crystal	theory	remark	E_f(q=0) under B-rich conditions with graphite and O2 gas as the C and O references [eV]	E_f(q=0) under N-rich conditions with graphite and O2 gas as the C and O references [eV]
substitutional CO on the N site in a freestanding h-BN monolayer	HSE	depends on the cell's size; a lower bound, as the guest's own compounds aren't counted; not checked against measurements	0.48	3.15